Simulation summary

HSE06 run on MgCu8 (I4/mmm) finished: theoretical bandgap = 0.00 eV